Calculated properties

a-Ta2O5 (4.7 OH/nm²), reaction O-H* + HfCp(OMe)3 → O-Hf(OMe)3* + CpH (HfCp(OMe)3 = (cyclopentadienyl)trimethoxohafnium), 1.27 nm² cell; HSE06-D3(BJ)//r²SCAN+rVV10 (remark: r2SCAN+rVV10 missed its lab check on barriers; includes a rearrangement of the surface; one patch of a glass that a learned potential made; the slab has a lower form); activation barrier (from the adsorbed state) 1.16 eV
H-precovered 4H-SiC(0001) surface with bilayer steps, bare only where the reaction needs open sites, reaction NH3(g) → NH2* + H* (dissociative adsorption; NH2 goes to the Si atom and H to the C atom) at an atom of a step's edge and a top atom bonded to it (bare C and bare Si), 2.62 nm² cell; ωB97M-V//r²SCAN+rVV10 (remark: r2SCAN+rVV10 missed its lab check on barriers); activation barrier (from the adsorbed state) 0.84 eV; transition-state energy (relative to the separated reactants) -1.06 eV; reverse barrier 2.58 eV
H-terminated Si0.5Ge0.5(100)-(2×1) surface with one H per dimer atom, etch step (*Ge)2(*SiH)GeH + H2O(g) → (*Ge)(*SiH)GeH(OH) + *GeH (H2O breaking the Ge-Ge back bond), 1.22 nm² cell; RPBE//r²SCAN+rVV10 (remark: r2SCAN+rVV10 missed its lab check on barriers; one random arrangement of the alloy); activation barrier (from the adsorbed state) 1.67 eV; transition-state energy (relative to the separated reactants) 1.77 eV; reverse barrier 0.74 eV; overall barrier (largest rise from any state to a later one) 1.77 eV
a-SiO2 (4.1 OH/nm²), reaction C6H12BO3* + H* → C6H13BO3 at a full inhibitor layer of pinacolborane (bound by HBpin + H* → BC6H12O2* + H2; 2.8 per nm²), 1.45 nm² cell; ωB97M-V//r²SCAN+rVV10 (remark: r2SCAN+rVV10 missed its lab check on layers' densities and losses; one patch of a glass that a learned potential made; the reference surface relaxed to a lower form; the slab has a lower form); activation barrier 1.81 eV; reaction energy (to the adsorbed products) 1.48 eV; reaction energy (to the separated products) 2.26 eV; desorption energy of the gaseous product 0.78 eV
AlN(0001), with three F for every four top Al atoms, etch step *AlF2 + HCl(g) → *AlF2-Cl + H (on 1 N) (HCl splitting its H-Cl bond), 1.00 nm² cell; HSE06-D3(BJ)//r²SCAN+rVV10 (remark: not checked against measurements; a higher saddle may lie on the way; a lower path may exist; the polar slab has an unscreened field; the saddle covers only a later part of the step); activation barrier (from the adsorbed state) 1.40 eV; transition-state energy (relative to the separated reactants) 0.08 eV
a-HfO2 (6.7 OH/nm²), reaction Ti(NMe2)4 → Ti(NMe2)3* + NMe2* (Ti(NMe2)4 = tetrakis(dimethylamido)titanium), 1.19 nm² cell; optB88-vdW//r²SCAN+rVV10 (remark: r2SCAN+rVV10 missed its lab check on barriers; a lower path may exist; includes a rearrangement of the surface; one patch of a glass that a learned potential made); activation barrier (from the adsorbed state) 1.02 eV
Si(111) with one H bonded to every outermost Si atom, etch step (*Si)3SiH + HF(g) → (*Si)3SiF + H2(g) (HF replacing H), 1.15 nm² cell; ωB97M-V//r²SCAN+rVV10 (remark: r2SCAN+rVV10 missed its lab check on barriers); activation barrier (from the adsorbed state) 1.50 eV; transition-state energy (relative to the separated reactants) 1.38 eV; reverse barrier (from the adsorbed products) 2.37 eV
TiN(111), with a full layer of O in the places of the next N, and H on one O in three, reaction O-H* + HfI4 → O-HfI3* + HI, 0.93 nm² cell; optB88-vdW//r²SCAN+rVV10 (remark: r2SCAN+rVV10 missed its lab check on barriers); activation barrier (from the adsorbed state) 0.64 eV; transition-state energy (relative to the separated reactants) -0.84 eV
amorphous Al2O3 with 7.2 OH per nm², reaction O-H* + ZnEt2 → O-ZnEt* + C2H6 (ZnEt2 = diethylzinc), 1.11 nm² cell; r²SCAN+rVV10 (remark: this method missed its lab check on barriers; one patch of a glass that a learned potential made; the slab has a lower form); activation barrier (from the adsorbed state) 0.41 eV; transition-state energy (relative to the separated reactants) -0.71 eV
NH2/NH-terminated amorphous Si3N4 (4.3 NH2/nm², 4.3 NH/nm²), reaction N-H* + Ru(EtCp)2 → N-Ru(EtCp)* + EtCpH (Ru(EtCp)2 = bis(ethylcyclopentadienyl)ruthenium) at a full inhibitor layer of 2,2,6,6-tetramethyl-3,5-heptanedione (enol) (bound by Hthd + NH2* → C11H19O2* + NH3; 1.7 per nm²), less one molecule per cell,, 1.16 nm² cell; ωB97M-V//r²SCAN+rVV10 (remark: not checked against measurements; crowded by its periodic images; its edge-sharing tetrahedra may be unusually reactive; one patch of a glass that a learned potential made; the reference layer relaxed to a lower form; the slab has a lower form); activation barrier (from the adsorbed state) 3.02 eV
hydrogen-terminated germanium (111) with one Ge-H bond per top-layer atom, etch step (*Ge)2GeF2 + HF(g) → (*Ge)GeF3 + *GeH (HF breaking the Ge-Ge back bond; once the site has reacted with 1 HF), 1.25 nm² cell; rev-vdW-DF2//r²SCAN+rVV10 (remark: r2SCAN+rVV10 missed its lab check on barriers); activation barrier (from the adsorbed state) 1.57 eV; transition-state energy (relative to the separated reactants) 1.18 eV; reverse barrier 1.16 eV
native oxide of tungsten, modeled as amorphous WO3 with 4.1 OH per nm², reaction SiMe2(NMe2)2 → SiMe2(NMe2)* + NMe2* (SiMe2(NMe2)2 = bis(dimethylamino)dimethylsilane), 1.46 nm² cell; r²SCAN+rVV10 (remark: this method missed its lab check on barriers; one patch of a glass that a learned potential made); activation barrier (from the adsorbed state) 0.71 eV; transition-state energy (relative to the separated reactants) -0.57 eV